r²SCAN-D4//ωB97X-D3(BJ) gives the gas-phase dissociative electron attachment e⁻ + CoCp(C2H4) → Co(C2H4) + Cp⁻ (remark: not checked against measurements; a ground state's spin is unsure) a thermochemical threshold energy at 0 K of 2.29 eV. r²SCAN+rVV10 gives MeNH2 adsorbed on hydroxylated anatase TiO2(001), with 4.7 terminal OH per nm² (coverage 0.78 per nm², intact) (remark: the real surface's reconstruction is left out; at best metastable, as a reacted form is lower in r2SCAN+rVV10) a shortest bond from adsorbate N to surface Ti of 2.24 Å, a largest change in C-N bond length on adsorption of 0.010 Å, a largest change in C-H bond length on adsorption of -0.008 Å and a largest change in N-H bond length on adsorption of 0.004 Å. r²SCAN+rVV10 gives a C atom (in C4F5; bonded to 2 F and C, and to O of the surface) of reacted hexafluorobutadiene (split into C4F5 (on Hf and O) and F (on Hf)) on pristine (-111) facet of m-HfO2 (coverage 0.76 per nm²) (remark: other products may be lower) a shortest bond length C-F of 1.35 Å, a longest bond length C-F of 1.38 Å, a bond length C-C of 1.51 Å, a bond length C-O (to the surface) of 1.33 Å and a height above the adsorbate-free surface's top heavy atom of 1.4 Å. transition-state theory on ωB97M(2)//PBE0-D3(BJ) gives the gas-phase reaction BMe2(NHiPr) → BMe2(NH2) + propene (remark: not checked against measurements) a log10 of the high-pressure rate constant in s⁻¹ (200 °C) of -25.5, a log10 of the high-pressure rate constant in s⁻¹ (300 °C) of -18.6 and a log10 of the high-pressure rate constant in s⁻¹ (400 °C) of -13.7. RPBE+D4 predicts that Ni substituting for Al at the coincidence interface of NiAl(110) with two sheets of graphene (one antisite atom per 1.04 nm², matched at 9:20 surface cells, rotated by 30°, graphene strained by 0.8% and -1.2%) (remark: not checked against measurements; an idealized interface, with no sites tried inside the graphene) has a segregation energy from a substitutional site in bulk NiAl (negative if bound) (most stable site) of 0.11 eV. r²SCAN ΔSCF on r²SCAN+rVV10 geometries predicts that a C atom (bonded to 2 O and C, and to O of the surface) of intact adsorbed acetic acid on hydroxylated (0001) surface of wurtzite ZnO with 5.6 bridging OH groups per nm² (coverage 0.92 per nm²) (remark: the slab has an unscreened polarization field; the slab's own field lowers the top's lines by roughly 0.2 eV against the substrate's; at best metastable, as a reacted form is lower; a bond of the surface opens) has a core-level C 1s binding energy (from the vacuum level of the adsorbate-free surface, calibrated to one measured line) of 291.98 eV. r2SCAN meta-GGA gives an O atom (neighbours Ga at 1.79 Å (which has 4 O), Ga at 1.82 Å (4 O); 3.7 Å from the defect) at an O vacancy (charge +2; the missing O was bonded to 4 Ga; nearest metals Ga at 2.2 Å, Ga at 2.2 Å, Ga at 2.5 Å, Ga at 2.7 Å and Ga at 3.5 Å) in amorphous In-Ga oxide (In:Ga = 1:5) (remark: such values missed their lab check; a learned potential made the glass) a quadrupole coupling C_Q of ¹⁷O of 4.77 MHz and a field-gradient asymmetry η of 0.82. r²SCAN molecular dynamics gives the recoil ejection of N from the surface of rearranged form of bare β-Si3N4(0001) (kick along the outward normal to the N atom, which has 3 N-Si bonds to the surface and lies 0.46 Å below the highest atom, 1.50 nm² cell at 0 K, one trajectory after a recoil of 11.79 eV) a gain in potential energy (at 4.33 fs) of 1.79 eV, a gain in potential energy (at 9.3 fs) of 4.95 eV, a gain in potential energy (at 14.44 fs) of 6.95 eV, a gain in potential energy (at 22.12 fs) of 8.06 eV, a gain in potential energy (at 33.04 fs) of 8.99 eV and a gain in potential energy (at 48.13 fs) of 9.69 eV. PBE0-D3(BJ)/SMD//B3LYP-D4 predicts that the aqueous cleavage of the Ge-O bond of GeH(GeH3)2-OH (a cluster model of germanium) by H2O2 (keeping its O-O bond) (3 further explicit waters, etchant at 1 mol/L, associative path) (remark: this method missed its lab check; the change with temperature is unreliable) has a log10 of the Eyring rate per bond in s⁻¹ (80 °C, 1 mol/L of etchant) of -2.5. rev-vdW-DF2 gives the reaction CH3C(O)NCH2* → CH3C(O)NCH* + H* on Ni(111) (remark: not checked against measurements) a reaction energy (each species adsorbed separately) of 0.06 eV. ωB97M-V/SMD//B3LYP-D4 gives the third transition state in the aqueous oxidation of the Si-Si bond of SiH(OH)-Si on an edge of a ten-atom cage cut from silicon and capped with H, as on a (100) face (a cluster model of silicon) by H2O2 (3 further explicit waters, etchant at 1 mol/L, multistep oxidation; at this point: Si-O forms, Si-Si breaks, O-O breaks and 3 H transfers) a Si-Si Wiberg bond order (bond to the leaving group) of 0.66, an intrinsic atomic orbital charge on the central Si of 0.90 e and an intrinsic atomic orbital charge on the leaving Si of -0.01 e. G0W0 from r²SCAN + r²SCAN relaxation energies gives a boron-on-oxygen substitution in HfSiO4 (I41/amd) (remark: a charge may not be stable; the host's gap may be too narrow; not converged with the cell's size; not checked against measurements) a transition level above valence band (+1/0) of 5.25 eV. HSE06 (partly with r²SCAN force constants) + T-matrix and Boltzmann transport gives a bismuth-on-gallium substitution in zinc-blende GaAs (neutral, 1e20 defects/cm³) (remark: the same calculation in r2SCAN missed its lab check; from a small supercell, whose images affect the defect strongly) a lattice thermal conductivity at 300 K (free paths limited by boundaries to 20 nm) of 5.55 W/(m K), a lattice thermal conductivity at 300 K (free paths limited by boundaries to 100 nm) of 9.91 W/(m K) and a lattice thermal conductivity at 300 K (free paths limited by boundaries to 1000 nm) of 14.4 W/(m K). LDA on r²SCAN+rVV10 geometries predicts that a free-standing (100) film of 5 cation layers cut from body-centred tetragonal (P42/mnm) GaN (indexed on a 5.5 × 5.5 × 3.2 Å cell, bare) (remark: not checked against measurements) has a surface energy (mean of both faces) of 1.33 J/m2, an energy relative to the bulk wurtzite (P63mc) phase of 413.9 meV per cation, an energy of the crystal that it was cut from relative to the bulk wurtzite (P63mc) phase of 124.9 meV per cation and a magnitude of the difference between its faces' vacuum levels of 0.00 eV. harmonic transition-state theory on optB88-vdW//rev-vdW-DF2 gives the reaction SiFI2* → SiI2* + F* on Ni/Si-terminated NiSi(111) (remark: the same calculation in rev-vdW-DF2 missed its lab check on barriers; the surface itself rearranges; a bond is so stretched that an adsorbate may be little more than its pieces; no saddle was found on the path) a log10 of the backward rate constant in s⁻¹ (300 °C, per site at unit coverages) of 4.2. r²SCAN+SOC predicts that AgInSe2 (R-3m) (r2SCAN structure) (remark: it has a gap, or nearly one, in some functional, so may be no metal; the lattice has imaginary phonons at 295 K in one or more functionals) has a mean Fermi velocity of 3.34 ×10⁵ m/s. harmonic transition-state theory on r²SCAN+rVV10//rev-vdW-DF2 gives the reaction CH3CH* → CH2CH* + H* on Al/Sc-terminated Al3Sc(111) (remark: the same calculation in rev-vdW-DF2 missed its lab check on barriers) a log10 of the forward rate constant in s⁻¹ (200 °C) of 2.4, a log10 of the forward rate constant in s⁻¹ (300 °C) of 4.3, a log10 of the forward rate constant in s⁻¹ (400 °C) of 5.6 and a log10 of the backward rate constant in s⁻¹ (300 °C, per site at unit coverages) of 8.0. RPBE ΔSCF on r²SCAN+rVV10 geometries predicts that a Si atom (in C3H9Si; bonded to 3 C, and to 3 Ru of the surface) of reacted SiMe3Cl (split into C3H9Si (on Ru) and Cl (on Ru)) on adsorbate-free Ru(0001) (coverage 0.99 per nm²) (remark: not checked against measurements; other products may be lower) has a core-level Si 2p3/2 binding-energy shift (relative to Si bonded to 3 C and Cl in gaseous SiMe3Cl, after adding the adsorbate-free surface's work function) of -2.25 eV. PBE0-D3(BJ)//ωB97X-D3(BJ) gives the gas-phase dissociative electron attachment e⁻ + SiF → Si⁻ + F (remark: not checked against measurements) a thermochemical threshold energy at 0 K of 4.50 eV. rev-vdW-DF2 predicts that one Fe atom on a free-standing 1H-TaS2 sheet with an isolated Ta vacancy (remark: not checked against measurements; the atom falls into the opening, which then holds it; a hop in from further out wasn't calculated; leaving the opening costs more) has a barrier to pass through the sheet from where it lands of 0.00 eV. r2SCAN meta-GGA predicts that a Zn atom (bonded to 4 O; 2.80 Å from the defect) at interstitial H (charge -1; as a hydroxyl; nearest metals Ga at 2.3 Å, Zn at 2.5 Å, Zn at 2.8 Å, Zn at 2.9 Å and Zn at 3.0 Å) in amorphous Ga-Zn oxide (Ga:Zn = 1:1) (remark: such values missed their lab check; a learned potential made the glass; metals trap two of the electrons, and in HSE06 such forms are almost never as stable as charge +1; includes a lasting rearrangement of the glass) has a quadrupole coupling C_Q of ⁶⁷Zn of 22.1 MHz and a field-gradient asymmetry η of 0.20. HSE06 hybrid DFT gives V_N near the Si4O5N2/Si(001) interface (3.7 Å into the amorphous Si4O5N2 from interface 2, at a site bonded to 3 Si) (remark: one site in one model; one charge is only metastable; the defect moves or rebonds away from this site; this method missed its lab check) a transition level above valence band of amorphous Si4O5N2 (+1/-1) of 3.68 eV and a transition level below conduction band of amorphous Si4O5N2 (+1/-1) of 2.32 eV. transition-state theory on r²SCAN+rVV10 predicts that the reaction C6H17N2Si* + H2 → SiMe2(NMe2)2 + H* at a full inhibitor layer of bis(dimethylamino)dimethylsilane (bound by SiMe2(NMe2)2 → SiC6H17N2* + ½ H2; 0.7 per nm²) on clean cobalt (0001) surface (1.47 nm² cell, gas at 10 Pa) (remark: this method missed its lab check on layers' densities and losses) has a Arrhenius activation energy of desorption of the gaseous product (250 °C) of 1.44 eV, a log10 of the prefactor of desorption of the gaseous product in s⁻¹ (250 °C) of 20.6 and a log10 of the rate constant of desorption of the gaseous product in s⁻¹ (250 °C) of 6.7. HSE06 (relaxed in HSE06) predicts that the N_O defect in a-In-Ga-Zn-O with a cation ratio of In:Ga:Zn = 1:1:4 (at an O site originally bonded to Ga at 1.82 Å, Zn at 1.90 Å, Zn at 1.94 Å, Fermi level at the conduction band minimum, against ½N2 and ½O2) (remark: a learned potential made the glass; not checked against measurements, and a related check on crystals missed; one site in one model) has a formation energy (charge +1) of 5.41 eV, a formation energy (charge 0) of 4.51 eV and a formation energy (charge -1) of 3.96 eV.